DFT results

MACE-MPA-0 (machine-learned potential) gives BaAl₂SnO₆ (R3) a bulk elastic modulus of 141 GPa.
r²SCAN predicts that Nb₃MoRu₄ (Pmmm) has an average volume per atom of 16 Å3/atom.
LDA gives GeSiN2 (R3m) (remark: doubtful: it includes the strain energy of another functional's geometry) an E_f of -0.8 eV per atom.
rigid-ion Morse (force field) predicts that SrCaSn2O6 (P4/mmm) has a bulk elastic modulus of 157 GPa.